{"compound": "cleavage of AlH(CH3)I* into AlH(CH3)* and I* on the Al/Cu-terminated (101) surface of θ-phase CuAl2", "method": "harmonic transition-state theory on rev-vdW-DF2", "remark": "this method missed its lab check on barriers; the saddle has no imaginary mode on a rigid slab", "log10 of the forward rate constant in s⁻¹ at 200 °C": 12.4, "log10 of the forward rate constant in s⁻¹ at 300 °C": 12.4, "log10 of the forward rate constant in s⁻¹ at 400 °C": 12.5, "log10 k_b (s⁻¹ per site, unit coverages) at 300 °C": 11.2, "log10 of the reactive sticking coefficient at 300 °C": 0.0}
{"compound": "polar orthorhombic (Pca21) HfO2 with Mg on 3.12% of the cation sites and W on 3.12% of the cation sites", "system": "stress-free, one quasi-random Hf30MgWO64 cell, uniform polarization reversal through the tetragonal structure", "method": "r²SCAN", "remark": "the same calculation in r2SCAN+rVV10 missed its lab check; the tetragonal structure is no minimum here, so the path may pass by others; real films switch at far lower fields", "forward intrinsic coercive field (maximum-slope estimate from the switching path) [MV/cm]": 13.8, "E_c (intrinsic, max. path slope, backward) [MV/cm]": 15.2}
{"compound": "non-crystalline LaAlO3", "system": "one Ar atom, at one cell's bottleneck, in a ring of 4 Al, 2 La and 6 O atoms, centred 1.13 Å from the nearest atom of the undisturbed glass, closest contact Ar to O 2.59 Å", "method": "r²SCAN+rVV10", "remark": "a learned potential made the glass; bonds of the glass change", "jump distance [angstrom]": 4.6, "max. net displacement of a matrix atom in the diffusion jump [angstrom]": 0.9, "single-jump E_a from the less stable side (coarser settings) [eV]": 0.76, "single-hop migration barrier from the deeper site (coarser settings) [eV]": 1.72}
{"compound": "wurtzite GaN", "system": "(Mn_Ga + Zn_Ga) complex, in its lowest form at each charge", "method": "HSE06", "remark": "not checked against measurements", "relaxation volume in charge state +1 with the Fermi level at the valence band maximum [Å³]": 0.3, "relaxation volume in charge state +1 with the Fermi level at the conduction band minimum [Å³]": 6.4, "biaxial strain coefficient of the formation energy ((001) plane, tensile strain positive) in charge state +1, Fermi energy at the valence-band maximum [meV/%]": -33, "formation energy change per unit tensile strain under [100] uniaxial stress, q = +1, E_F at the valence band maximum [meV/%]": -11}
{"compound": "InGaZnO4 (amorphous, low density, 5.53 g/cm³)", "system": "O atom (neighbours Ga at 1.78 Å (which has 4 O), Ga at 1.79 Å (4 O); 2.94 Å from the defect) at interstitial H (charge -1; as H on metal; nearest metals Ga at 1.5 Å, Ga at 2.7 Å, Ga at 2.8 Å, Ga at 3.2 Å and Zn at 3.3 Å)", "method": "HSE06 on r²SCAN geometries", "remark": "such values missed their lab check; a learned potential made the glass; usually not the lowest form at this charge; includes a lasting rearrangement of the glass", "¹⁷O NMR quadrupolar coupling parameter C_Q [MHz]": -6.62, "electric field gradient asymmetry parameter": 0.44}
{"compound": "amorphous Ga-Zn oxide (Ga:Zn = 5:1)", "system": "O atom (bonded to 3 Ga; 2.76 Å from the defect) (the higher in coupling of 2 such) at an O vacancy holding one H (charge -1; as H on metal; the missing O was bonded to 3 Ga; nearest metals Ga at 1.6 Å, Ga at 2.1 Å, Ga at 2.2 Å, Zn at 3.2 Å and Ga at 3.6 Å)", "method": "r²SCAN", "remark": "such values missed their lab check; a learned potential made the glass; metals trap two of the electrons", "¹⁷O NMR quadrupolar coupling parameter C_Q [MHz]": 5.94, "electric field gradient asymmetry parameter": 0.12}
{"compound": "cubic AlAs", "system": "(O_As + Vac_Al) complex, charge -2, C3v symmetry, local vibrational mode: the 3rd highest of 4, in a phonon gap", "method": "r²SCAN", "remark": "its lab check passed, but had no case like this", "ν_harm [cm-1]": 270, "harmonic wavenumber for a supercell of 64 lattice sites with single-k-point sampling [cm-1]": 268, "¹⁸O-labelled mode wavenumber in the harmonic approximation (label replacing the ¹⁶O of the defect) [cm-1]": 262}
{"compound": "dissociation of adsorbed SiH2I2 into SiH2I* and I* on Si-terminated WSi2(112) (tetragonal phase) bearing 4.0 N(CH3)2 per nm²", "system": "1.24 nm² cell", "method": "rev-vdW-DF2", "remark": "this method missed its lab check on clean surfaces' barriers; the barrier may be too high, as the path starts above the reactants' lowest state; the saddle has no imaginary mode on a rigid slab; the layer rearranges into a higher form than its reference, and a lower one may exist", "E_TS − E_IS, with the adsorbed reactant as initial state [eV]": 0.82, "E_a,rev (from separately adsorbed products) [eV]": 1.73, "E_a,app (from the gas-phase reactant) [eV]": 0.44}
{"compound": "the reaction SiBrCl* → SiCl* + Br* on Mo/Si-terminated tetragonal MoSi2(110)", "method": "rev-vdW-DF2", "Si–Br distance in the transition state, breaking bond [angstrom]": 2.87, "magnitude of the imaginary frequency at the transition state in the rigid-slab approximation [cm-1]": 60, "net Bader charge on the adsorbate in the activated complex [e]": -0.72, "ZPE correction to the forward barrier [eV]": -0.01}
{"compound": "fully NH-covered TiN(111), with NH on the N sites that continue the bulk lattice", "system": "Al atom (bonded to 3 C, and to N of the surface) of intact adsorbed AlMe3, coverage 1.08 per nm²", "method": "r²SCAN ΔSCF on r²SCAN+rVV10 geometries", "remark": "not checked against measurements; an idealized termination; the hole is probably overscreened in this small cell", "core-level Al 2p3/2 binding-energy shift (relative to Al bonded to 3 C in gaseous AlMe3, after adding the adsorbate-free surface's work function) [eV]": -4.23, "final-state (screening) part of the Al 2p3/2 shift (relative to Al bonded to 3 C in gaseous AlMe3, after adding the adsorbate-free surface's work function) [eV]": -2.06}
{"compound": "gas-phase protolysis Rh(acac)(cod) + (CH3)3CNH2 → Rh((CH3)3CNH)(cod) + Hacac", "system": "Hacac: acetylacetone (enol), acac: acetylacetonate, cod: 1,5-cyclooctadiene", "method": "ωB97X-D3(BJ)", "Rh–O interatomic distance for the bond that reacts in the first reactant [angstrom]": 2.05, "Mayer bond order of the reacting Rh-O bond in the first reactant": 0.70, "Hirshfeld partial charge on the Rh atom of the first reactant [e]": 0.34, "length of the reacting H–N bond in the second reactant [angstrom]": 1.02, "H–N Mayer bond order in the second reactant (reacting bond)": 0.99}
{"compound": "α-cristobalite SiO2 cut along the (101) plane and hydroxylated to 4.9 Q³ Si–OH groups per nm²", "system": "etch step (*O)3SiF + HF(g) + H2O(g) → (*O)2SiF2 + *OH + H2O(g) (HF breaking the Si-O back bond, with H2O as the proton's relay; biaxially strained by -4%), 1.50 nm² cell", "method": "HSE06-D3(BJ)//r²SCAN+rVV10", "remark": "not checked against measurements; a better way to the gas may need less", "desorption energy of the gas-phase product [eV]": 0.35}
{"compound": "NiAl (CsCl prototype), Σ3 (111)[1-10] symmetric tilt grain boundary, Ta on Ni site", "system": "one solute atom per 0.57 nm²", "method": "RPBE", "remark": "not checked against measurements", "segregation energy at the most stable site, relative to a substitutional site in bulk NiAl (negative = favorable segregation) [eV]": -0.61}
{"compound": "Rh", "space_group": "Fm-3m, cubic", "system": "unsupported (111) film with a thickness of 3.08 nm, made, 14 atomic layers, with 8 O atoms/nm² adsorbed in an ordered layer on the top face, 300 K, current along [1-21]", "method": "RPBE on rescaled r²SCAN geometries", "remark": "not checked against measurements", "ballistic conductance per unit width for a Fermi level shift of -0.2 eV [G₀/nm]": 63.9, "ballistic conductance per unit width for a Fermi level shift of -0.1 eV [G₀/nm]": 64.1, "ballistic conductance per unit width for a Fermi level shift of +0.1 eV [G₀/nm]": 61.0, "ballistic conductance per unit width for a Fermi level shift of +0.2 eV [G₀/nm]": 61.8}
{"compound": "β-Si3N4(0001) with surface densities of 6.0 nm⁻² for NH2 and 6.0 nm⁻² for NH", "system": "band of the antisymmetric N-H stretch of weakly hydrogen-bonded NH2 bonded to Hf and Si (the higher in wavenumber of 2 such; one mode per cell) at the reacting site after the step N-H* + N-Hf(NH2)3* → (N)2Hf(NH2)2* + NH3 (earlier: HfCl4 binds at N-H and loses Cl as HCl, then NH3 replaces the grafted group's Cl with NH2, releasing HCl (three times)), 1.5 nm² cell", "method": "PBEsol", "remark": "not checked against measurements; the product may have lower forms", "integrated IR absorption intensity per cell, polarised along the surface normal [km/mol]": 2.7}
{"compound": "baddeleyite (ZrO2)", "system": "Cl_O, on the O site with 3 Zr neighbours at a mean 2.09 Å, net spin 1 μB at charge +2 and 0 μB at charge +1", "method": "DD-r²SCAN", "remark": "one charge is never the lowest (negative U); from an extrapolated curve; such values missed their lab check", "lattice relaxation energy in charge state +2, starting from the relaxed structure of charge state +1 [eV]": 1.19, "Huang–Rhys factor on the q = +2 potential energy surface, starting from the q = +1 structure": 35}
{"compound": "phosphorus-doped oxide (PSG) with 1 P per 8 Si (Si32P4O74 cell)", "system": "reaction P=O + H2 → P(H)-OH of one molecule with one P=O bond, at one 1.45 Å bond picked as typical, with the attacked P bonded to O at 1.45, O at 1.57, O at 1.57 and O at 1.58 Å, and the double bond's O to 1 P", "method": "rev-vdW-DF2 on r²SCAN+rVV10 geometries", "remark": "barely checked against measurements; the glass is a bond-switching model; probably about 0.2 eV too low, to judge by coupled cluster on molecules", "reaction barrier measured from the free molecule and the empty glass [eV]": 2.20, "E_TS − E(lowest state of the molecule beside the bond) [eV]": 2.33}
{"compound": "amorphous In-Ga-Zn oxide (In:Ga:Zn = 3:2:1)", "system": "Ga atom (bonded to 4 O; 3.74 Å from the defect) at an O vacancy (charge +2; the missing O was bonded to 2 In and 1 Ga; nearest metals Ga at 2.1 Å, In at 2.4 Å, In at 2.4 Å, In at 3.5 Å and Ga at 3.7 Å)", "method": "r²SCAN", "remark": "such values missed their lab check; a learned potential made the glass", "C_Q(⁷¹Ga) [MHz]": 4.7, "electric field gradient asymmetry parameter": 0.89}
{"compound": "a-GaZnO (Ga:Zn = 2:1)", "system": "O atom (bonded to 1 Ga and 2 Zn; 2.41 Å from the defect) at interstitial H (charge -1; as H on metal; nearest metals Zn at 1.6 Å, Zn at 1.7 Å, Zn at 2.8 Å, Ga at 3.0 Å and Zn at 3.1 Å)", "method": "LAK on r²SCAN geometries", "remark": "such values missed their lab check; a learned potential made the glass; usually not the lowest form at this charge", "¹⁷O NMR quadrupolar coupling parameter C_Q [MHz]": 5.64}
{"compound": "elementary step HfH(NH2)Cl2* → HfH(NH2)Cl* + Cl* at the Hf/N-terminated (100) surface of HfN", "method": "RPBE//rev-vdW-DF2", "remark": "this method puts whole depositions too far uphill", "surface reaction energy ΔE, each adsorbate in its own cell [eV]": 0.53}
{"compound": "diamond cubic Si", "space_group": "Fd-3m", "system": "Bi on Si's site next to Pt on Si's site, charge 0, spin 1/2, about Cs symmetry, nucleus: Si with 3 Si at 2.32 to 2.35 Å and 1 Pt at 2.33 Å, 2.33 Å from the atom with the most spin", "method": "HSE06", "remark": "the ground state is unsure", "∫(ρ↑ − ρ↓) dV over the atom's Voronoi cell [electrons]": 0.067, "net s-electron spin within the atom's projector augmented-wave sphere [electrons]": 0.001, "spin-up minus spin-down p occupation in the atom's PAW sphere [electrons]": 0.023, "d-projected spin magnetization within the atom's PAW sphere [electrons]": 0.002}
{"compound": "amorphous In-Ga-Zn oxide (In:Ga:Zn = 2:2:1)", "system": "metal atom (of those within 4 Å) whose 1s level changes most at interstitial H (charge +1)", "method": "LAK ΔSCF on r²SCAN geometries", "remark": "not checked against measurements; a learned potential made the glass; without the cell's charged background, about 0.2 eV higher per unit of positive charge; some sites include a lasting rearrangement of the glass", "highest Zn 2p core-level shift among 11 Zn sites, relative to the mean Zn 2p binding energy of the defect-free film [eV]": 0.74}
{"compound": "cubic GaAs", "system": "(O_As + H_i) complex, charge +2, Cs symmetry, local vibrational mode: the 5th highest of 5", "method": "r²SCAN", "ν_harm [cm-1]": 307, "¹⁸O-labelled mode wavenumber in the harmonic approximation (label replacing the ¹⁶O of the defect) [cm-1]": 298}
{"compound": "monoclinic HfO2", "space_group": "P21/c", "system": "Lu on Hf's site, charge +1, spin 1, about C1 symmetry, nucleus: Hf with 7 O at 2.04 to 2.23 Å, 2.14 Å from the atom with the most spin", "method": "r²SCAN on HSE06 geometries", "remark": "a lower, rearranged state exists; the isotropic part lacks core polarization", "¹⁷⁷Hf Fermi contact hyperfine interaction [MHz]": -10.0, "¹⁷⁷Hf anisotropic hyperfine parameter b (A∥ = a + 2b) [MHz]": -0.35}
{"compound": "HfO2/SiO2/(001) Si heterostructure", "system": "Hf atom (bonded to 5 O at 1.96 to 2.27 Å; 2.9 Å from the defect's centre; 0.9 Å into the amorphous SiO2 from the SiO2/HfO2 interface nearest the channel's upper face) at an O vacancy (charge +2; 0.5 Å into the amorphous SiO2 from the SiO2/HfO2 interface nearest the channel's upper face) in a stack", "method": "HSE06", "remark": "one small model of the interface; includes a wider rearrangement of the stack; the defect has rebonded away from its first site", "net charge on Hf from ground-state IAO population analysis [e]": 1.71}
{"compound": "reaction Ru(C2H5)Cp(CO)2* → Ru(C2H5)(CO)2* + (Cp)* on Ru(10-15) precovered with 8.9 CO per nm²", "system": "1.69 nm² cell", "method": "harmonic transition-state theory on RPBE//rev-vdW-DF2", "remark": "the barrier may be far too high, as the path may not begin at the reactant's lowest pose; DFT didn't follow the whole path; may be too fast, as any rise to the separated fragments isn't counted; the reactant is unbound in this method, so this means little", "log10 of the forward rate constant in s⁻¹ at 200 °C": -7.2, "log10 of the forward rate constant in s⁻¹ at 300 °C": -3.6, "log10 of the forward rate constant in s⁻¹ at 400 °C": -1.1}
{"compound": "borosilicate glass with a 4:15 molar ratio of boron to silicon (model composition Si30B8O72)", "system": "reaction Si-O + H2 → Si-H + H-O of one molecule with one Si-O bond, at one 1.62 Å bond picked as typical, with the attacked Si bonded to 4 O, and the leaving O to 2 Si at an angle of 136° to the bond", "method": "PBE0-D3(BJ) on r²SCAN+rVV10 geometries", "remark": "not checked against measurements; the glass is a bond-switching model", "energy of the pre-reaction complex relative to the gas-phase molecule and the bare glass [eV]": 0.06}
{"compound": "ZrSiO4", "space_group": "I41/amd, tetragonal", "system": "Vac_Si, net spin 0 μB at charge -2 and 1 μB at charge -3, in a metastable form at charge -3", "method": "r²SCAN", "remark": "one charge is never the lowest (negative U); such values missed their lab check", "lattice relaxation energy in charge state -2, starting from the relaxed structure of charge state -3 [eV]": 0.94, "Huang–Rhys factor on the q = -2 potential energy surface, starting from the q = -3 structure": 23, "effective vibrational energy ħΩ of the charge -2 state along the -2/-3 configuration coordinate [meV]": 32, "lattice relaxation energy in charge state -3, starting from the relaxed structure of charge state -2 [eV]": 0.83, "Huang–Rhys factor on the q = -3 potential energy surface, starting from the q = -2 structure": 21, "effective vibrational energy ħΩ of the charge -3 state along the -2/-3 configuration coordinate [meV]": 30}
{"compound": "a-InZnO (In:Zn = 2:1)", "system": "O atom (neighbours Zn at 1.96 Å (which has 4 O), In at 2.18 Å (5 O), In at 2.19 Å (6 O), In at 2.20 Å (5 O); 2.42 Å from the defect) at an O vacancy (charge +2; the missing O was bonded to 2 In and 2 Zn; nearest metals Zn at 2.1 Å, In at 2.4 Å, Zn at 2.5 Å, In at 2.7 Å and In at 3.2 Å)", "method": "HSE06 on r²SCAN geometries", "remark": "such values missed their lab check; a learned potential made the glass", "¹⁷O NMR quadrupolar coupling parameter C_Q [MHz]": 2.10, "electric field gradient asymmetry parameter": 0.83}
{"compound": "TiRu", "space_group": "Pm-3m, cubic", "system": "Li_Ti, rich limits set by the pure elements or spontaneous vacancies, ignoring other compounds", "method": "optB86b-vdW on r²SCAN geometries", "remark": "not checked against measurements; may not be converged with the cell's size", "dissolution energy of Li from bulk Li (Ru-rich) [eV]": -0.15, "dissolution energy of Li from bulk Li (Ti-rich) [eV]": 1.38}
{"compound": "tetragonal GeO2", "system": "Tc_Ge, in its lowest form at each charge", "method": "r²SCAN", "remark": "not checked against measurements", "relaxation volume in charge state +2 with the Fermi level at the valence band maximum [Å³]": 5.4, "relaxation volume in charge state +2 with the Fermi level at the conduction band minimum [Å³]": 21.9}
{"compound": "a-InZnO (In:Zn = 1:1)", "system": "In atom (bonded to 6 O at 2.12 to 2.55 Å), defect-free, quenched sample 5", "method": "HSE06 on r²SCAN geometries", "remark": "such values missed their lab check, which had only other elements; a learned potential made the glass", "¹¹⁵In nuclear quadrupole coupling constant (C_Q) [MHz]": 103}